First-principles data

Calculations on brannerite-type ThTi2O6 (uniaxial strain ∥ [001]: +3%, transverse dimensions constant) with PBEsol yield a hole effective mass (harmonic mean over directions) of 1.376 m0, an elastic strain energy of 9.243 meV/atom and a σ (uniaxial, tension positive) of 7.445 GPa.

With r2SCAN, we obtain for Ba2SnZrO6 (space group P4/mmm) a hole effective mass (harmonic mean over directions) of 1.396 m0, a modulus of rigidity (Hill average) of 100.9 GPa, a Young's modulus E in the Hill approximation of 250.4 GPa, a single-crystal elastic constant C11 of 303.0 GPa and a single-crystal elastic constant C12 of 87.18 GPa.

With PBE, we obtain for trigonal GeSi5C6 (space group P3m1, no. 156) a hole effective mass (harmonic mean over directions) of 0.595 m0.

With r2SCAN, we obtain for tetragonal magnesium lanthanum oxide (MgLa2O4) (space group I4/mmm, no. 139) (under biaxial strain of +1.6% in the (001) plane) (remark: doubtful) a hole effective mass (harmonic mean over directions) of 1.875 m0.

With PBE+D3(BJ), we obtain for kesterite-type MgCu2SnS4 a hole effective mass (harmonic mean over directions) of 0.353 m0.

With r2SCAN, we obtain for orthorhombic potassium indium chloride (KIn2Cl3) (space group Immm, no. 71) (remark: doubtful) a hole effective mass (harmonic mean over directions) of 0.679 m0.

Calculations on trigonal copper indium scandium oxide (Cu2InScO4) (space group P-3m1, no. 164) with PBEsol (remark: doubtful) yield a hole effective mass (harmonic mean over directions) of 1.863 m0.

With PBE, we obtain for HfZrO4 (space group P21/m) (+1% biaxial strain in the (001) plane) a hole effective mass (harmonic mean over directions) of 1.191 m0.

With PBE, we obtain for orthorhombic barium titanium tin oxide (Ba3Ti2SnO9) (space group Cmmm, no. 65) (remark: doubtful) a hole effective mass (harmonic mean over directions) of 1.236 m0.

Calculations on a free-standing 2D crystal of BiSbSeTe2 (uniaxial strain of +3.2% in the sheet plane, transverse to the shortest primitive vector) with RPBE+D3 yield a hole effective mass (harmonic mean over directions) of 0.505 m0, an elastic strain energy of 5.910 meV/atom and a uniaxial stress (tension positive) of 1.940 N/m.

Calculations on W3MoSe8 (space group Pmm2) (+2.4% uniaxial strain along [010]) with PBE+D3(BJ) yield a hole effective mass (harmonic mean over directions) of 0.967 m0, an elastic strain energy of 2.016 meV/atom and a σ (uniaxial, tension positive) of 1.263 GPa.

Calculations on ZrGeO4 (space group P-4m2) with PBEsol (remark: doubtful) yield a hole effective mass (harmonic mean over directions) of 1.568 m0.

With MS2, we obtain for orthorhombic Cs2SnBr3I3 (space group Fmm2, no. 42) (+3% shear, axes [001] and [010]) (remark: doubtful) a hole effective mass (harmonic mean over directions) of 0.742 m0.

Calculations on trigonal Al3P2As (space group P3m1, no. 156) with LDA yield a hole effective mass (harmonic mean over directions) of 0.307 m0, a modulus of rigidity (Hill average) of 44.88 GPa, a Young's modulus E in the Hill approximation of 114.4 GPa, a single-crystal elastic constant C11 of 153.3 GPa and a single-crystal elastic constant C12 of 54.92 GPa.

With PBEsol, we obtain for beta-quartz GeO2 (remark: doubtful) a hole effective mass (harmonic mean over directions) of 3.475 m0.

Calculations on orthorhombic Ga3P2As (space group Imm2, no. 44) with r2SCAN yield a hole effective mass (harmonic mean over directions) of 0.193 m0.

Calculations on AlSc2Ga3N6 (space group P3m1) with PBE yield a hole effective mass (harmonic mean over directions) of 0.692 m0.

With GLLB-SC, we obtain for tetragonal indium gallium aluminum nitride (InGaAl2N4) (space group P-42m, no. 111) ([001] axis strained uniaxially by +1.6%) a hole effective mass (harmonic mean over directions) of 0.547 m0.

With r2SCAN, we obtain for In4AlPAs4 (space group Cm) (-3% biaxial strain in the (010) plane, other dimensions held) a hole effective mass (harmonic mean over directions) of 0.160 m0, an elastic strain energy of 24.42 meV/atom and a mean in-plane stress (negative in compression) of -5.170 GPa.

With PBEsol, we obtain for orthorhombic tin tungsten oxide (SnWO5) (space group Pmn21, no. 31) (remark: doubtful) a hole effective mass (harmonic mean over directions) of 2.337 m0.

Calculations on monoclinic ordered In0.4Ga0.6N (space group C2, no. 5) ([010] axis strained uniaxially by -2%) with LDA yield a hole effective mass (harmonic mean over directions) of 0.197 m0.

Calculations on rhombohedral tin scandium telluride (SnSc2Te4) (space group R-3m, no. 166) with LDA (VWN) (remark: doubtful: the gap is so narrow that the bands may be inverted) yield a hole effective mass (harmonic mean over directions) of 0.374 m0.

With PBE, we obtain for orthorhombic W3SeO12 (space group Pmm2, no. 25) (remark: doubtful) a hole effective mass (harmonic mean over directions) of 1.682 m0.

With PBEsol, we obtain for KGaF4 (space group I-4m2) a hole effective mass (harmonic mean over directions) of 3.721 m0.